DFT results

| crystal | case | functional | remark | core-level Rh 3d5/2 binding energy (from the Fermi level, calibrated to one measured line) [eV] | core-level Rh 3d5/2 binding-energy shift (relative to the substrate's own line) [eV] |
|---|---|---|---|---|---|
| clean Rh(111) | surface Rh atom (bonded to 9 Rh, and to Cl and Zr of the adsorbate; 0.1 Å above the adsorbate-free surface's top heavy atom; one of 3 alike) beside intact adsorbed ZrCl4, 1.01 nm⁻² coverage | RPBE ΔSCF on r²SCAN+rVV10 geometries | its lab check passed, but had no case like this | 306.91 | -0.31 |